Simulation summary

polar Pca2_1 ZrO2(001) slab between the N faces of two MoN(0001) electrodes shorted together, 8 cation planes thick, NiAs-type MoN strained to fit the film, abrupt single-domain model, polarization counted from cubic fluorite
functional: PBEsol on r²SCAN+rVV10 geometries
remark: the same calculation in r2SCAN+rVV10 missed its lab check; the electrode is strained by up to 7.6%; an electrode reconstructed; includes any change in the interface's bonding
switching-induced shift of the electron injection barrier (P away from minus toward the electrode): -1.35 eV

AlN (wurtzite), La content 33.3% of cation sites, (0001) film at +1% biaxial strain, one quasi-random Al32La16N48 cell
functional: r²SCAN+rVV10
remark: not checked against measurements
static dielectric tensor component ε_11 = ε_22 at constant strain (3 ∥ c): 16.18
static k value along c at fixed strain: 18.16

densified glassy SiO2, reaction Si-O + H2O → Si-OH + H-O of one molecule with one Si-O bond, at one 1.65 Å bond picked for a low transition state, with the attacked Si bonded to 4 O, and the leaving O to 2 Si at an angle of 123° to the bond
functional: PBE0-D3(BJ) on r²SCAN+rVV10 geometries
remark: the glass is a bond-switching model
theoretical band gap E_g at Γ of the pristine host (no molecule present): 8.34 eV
theoretical HOMO–LUMO gap of the reactant-complex cell at Γ: 7.73 eV
theoretical Γ-point band gap of the cell at the transition state: 8.04 eV
theoretical product-state energy gap of the cell at the Gamma point: 8.21 eV

bixbyite In2O3 (space group No. 206), Cu interstitial
functional: r²SCAN with HSE06 band edges + a hydrogenic model with r²SCAN's band mass
remark: a lower state may be missing; less sure for a partly filled d or f shell; the host's gap may be too narrow
(+1/0) thermodynamic transition level above the valence band edge: 2.58 eV
(+1/0) thermodynamic transition level below the conduction band edge: 0.03 eV

Cu (space group Fm-3m), Ti-Cl pair (Ti on Cu's site and Cl on Cu's site), 108-site supercell, 4.58 Å apart, on lattice sites 4.37 Å apart, sharing 2 host neighbours
functional: RPBE on rescaled r²SCAN geometries
remark: the same calculation in r2SCAN missed its lab check on indium's pairs in Cu and Ag
E_bind (> 0 attractive, < 0 repulsive): 0.064 eV

4-layer stack of InSe in AbbA BccB AbbA BccB stacking, sites lettered from the bottom, anions in capitals, doped by two symmetric gates, carriers at 300 K, atoms held fixed
functional: rev-vdW-DF2 with spin-orbit coupling
remark: not checked against measurements; rough if the carriers fill a light pocket
μ − E_VBM at an areal hole density of 3×10¹³ cm⁻²: 5 meV
μ − E_VBM at an areal hole density of 1×10¹³ cm⁻²: 43 meV
μ − E_VBM at an areal hole density of 0.3×10¹³ cm⁻²: 77 meV
E_F − E_CBM at an electron doping of 0.3×10¹³ cm⁻²: 73 meV
E_F − E_CBM at an electron doping of 1×10¹³ cm⁻²: 154 meV
E_F − E_CBM at an electron doping of 3×10¹³ cm⁻²: 407 meV

amorphous In-Ga-Zn oxide (In:Ga:Zn = 1:3:2), H atom (neighbours Ga at 1.64 Å (which has 4 O), Zn at 2.02 Å (3 O); nearest O at 2.68 and 2.77 Å) at an O vacancy holding one H (charge 0; as H on metal; the missing O was bonded to 2 Ga and 1 Zn; nearest metals Ga at 1.7 Å, Zn at 2.0 Å, Ga at 2.8 Å, Ga at 3.3 Å and Ga at 3.3 Å)
functional: LAK on r²SCAN geometries
remark: not checked against measurements; a learned potential made the glass; it may ionize in a larger cell; this form is never the stable one in HSE06
¹H Fermi contact hyperfine coupling: 6.9 MHz
¹H A-tensor principal value (smallest by absolute value): 5.9 MHz
principal value of A(¹H) with the second-largest magnitude: 6.1 MHz
largest-magnitude principal value of the ¹H hyperfine tensor: 8.6 MHz

bcc Mo Σ5 (210)[001] symmetrical tilt grain boundary with Ge impurity, one solute atom per 0.89 nm²
functional: r²SCAN
remark: only its sign was checked against measurements
free-surface minus interface segregation energy per solute atom (Rice-Wang, negative = embrittling), with the most stable site on either fracture surface: -1.27 eV
Δ(2γ_int), solute at its most stable site on either fracture surface: -0.23 J/m2